| crystal | symmetry | method | result | observed |
|---|---|---|---|---|
| NiGaSn | F4̄3m | r²SCAN, quasi-harmonic to first order | mean linear thermal expansion coefficient at room temperature from r2SCAN 14.5 ppm/°C; average linear thermal expansion coefficient from 300 to 1000 K calculated with r2SCAN 15.2 ppm/°C; average Grüneisen parameter at room temperature (r2SCAN) 1.98; r2SCAN thermal pressure coefficient at room temperature 4.57 MPa/K | - |
| Sc₅Se₇ | P1̄ | r²SCAN+rVV10, quasi-harmonic to first order | mean linear thermal expansion coefficient at room temperature from r2SCAN 12.2 ppm/°C; average linear thermal expansion coefficient from 300 to 1000 K calculated with r2SCAN 13.0 ppm/°C; average Grüneisen parameter at room temperature (r2SCAN) 1.27; r2SCAN thermal pressure coefficient at room temperature 2.16 MPa/K | - |
| BiRuSe | P2₁/c | r²SCAN+rVV10, quasi-harmonic to first order | mean linear thermal expansion coefficient at room temperature from r2SCAN 7.5 ppm/°C; average linear thermal expansion coefficient from 300 to 1000 K calculated with r2SCAN 7.9 ppm/°C; average Grüneisen parameter at room temperature (r2SCAN) 1.47; r2SCAN thermal pressure coefficient at room temperature 2.73 MPa/K | - |
| antiperovskite La₃InO | Pm3̄m | r²SCAN+rVV10, quasi-harmonic to first order | mean linear thermal expansion coefficient at room temperature from r2SCAN 9.9 ppm/°C; average linear thermal expansion coefficient from 300 to 1000 K calculated with r2SCAN 10.5 ppm/°C; average Grüneisen parameter at room temperature (r2SCAN) 1.37; r2SCAN thermal pressure coefficient at room temperature 2.11 MPa/K | - |
| ferroelectric LiNbO3 | R3c | r²SCAN+rVV10, quasi-harmonic to first order | mean linear thermal expansion coefficient at room temperature from r2SCAN 11.9 ppm/°C; average linear thermal expansion coefficient from 300 to 1000 K calculated with r2SCAN 13.9 ppm/°C; average Grüneisen parameter at room temperature (r2SCAN) 1.39; r2SCAN thermal pressure coefficient at room temperature 4.14 MPa/K; coefficient of thermal expansion αa in the a direction at room temperature calculated with r2SCAN 15.0 ppm/°C; αb (300 K, r2SCAN) 15.0 ppm/°C | linear thermal expansion coefficient 11.1 10⁻⁶/K (polycrystal, 293 K), linear thermal expansion coefficient 15.4 10⁻⁶/K (single crystal, in the basal plane, 298 K) |
| Mg₃MoO₆ | R3 | r²SCAN, quasi-harmonic to first order | mean linear thermal expansion coefficient at room temperature from r2SCAN 9.6 ppm/°C; average linear thermal expansion coefficient from 300 to 1000 K calculated with r2SCAN 11.4 ppm/°C; average Grüneisen parameter at room temperature (r2SCAN) 1.42; r2SCAN thermal pressure coefficient at room temperature 4.12 MPa/K | - |
| La3Ni2B2N3 | I4/mmm | r²SCAN, quasi-harmonic to first order | mean linear thermal expansion coefficient at room temperature from r2SCAN 10.0 ppm/°C; average linear thermal expansion coefficient from 300 to 1000 K calculated with r2SCAN 11.1 ppm/°C; average Grüneisen parameter at room temperature (r2SCAN) 1.81; r2SCAN thermal pressure coefficient at room temperature 4.43 MPa/K | - |